DFT results

We ran rev-vdW-DF2 on the band of the antisymmetric B-O stretch of OH bonded to B (one mode per cell) at the reacting site before the step B-O-H* + Hf(NMe2)4 → B-O-Hf(NMe2)3* + HNMe2 (earlier: BCl3 binds at O-H and loses Cl as HCl, then H2O replaces the grafted group's Cl with OH, releasing HCl (twice)) on α-cristobalite SiO2(101) with 4.9 single silanols per nm² (1.6 nm² cell) and found that its average length of the bonds undergoing the stretching vibration is 1.380 angstrom.

We ran r2SCAN+rVV10 on the band of the symmetric Si-C stretch of CH3 bonded to Si (mixed with the Al-O stretch of O bonded to three Al and Si; one mode per cell) at the reacting site after the step SiMe3(NMe2) → SiMe3* + NMe2* on clean alpha-Al<sub>2</sub>O<sub>3</sub> (0001) (1.4 nm² cell) (remark: other bonds also changed, which the equation doesn't show; the product may have lower forms) and found that its average length of the bonds undergoing the stretching vibration is 1.863 angstrom, its axial component of the bond's Cartesian interatomic force constant is 14.8 eV/Å² and its contribution of the assigned motion to the band is 51 %.